Simulation summary

Compound & Method & Remark & Energy of reaction with all species adsorbed separately [eV] \\
\hline
SiClF$_2$(ads) → SiClF(ads) + F(ads) on Si-terminated IrSi(011) (axes b < a < c) & r2SCAN+rVV10//rev-vdW-DF2 & not checked against measurements & -0.47 \\